Calculated properties

Within HSE06, SnHg3S4 in P-43m (+2% biaxial strain in the (001) plane, other dimensions held) (remark: doubtful) is found to have an effective mass of electrons of 0.64 mₑ.